gaseous C5Me5⁻, singlet, anion of: pentamethylcyclopentadienyl radical by ωB97X-D3(BJ) → sum of Hirshfeld atomic charges within each CH3 group -0.06 e, Hirshfeld charge on each C atom that bears no H -0.14 e